Simulation summary

amorphous Al57Si36Mg7 oxide / r2SCAN+rVV10 (remark: a learned potential made the glass) / mass density (ρ): 2.802 g/cc / Young modulus: 110 GPa / average cation CN: 4.32 / mean bond length: 1.761 Å / formation energy: -3.08 eV/atom
a-(ZnO)0.429(Ga2O3)0.19(SnO2)0.298(GeO2)0.083 / r2SCAN+rVV10 (remark: a learned potential made the glass) / mass density (ρ): 5.741 g/cc / Young modulus: 108 GPa / average cation CN: 4.86 / mean bond length: 1.972 Å / formation energy: -1.78 eV/atom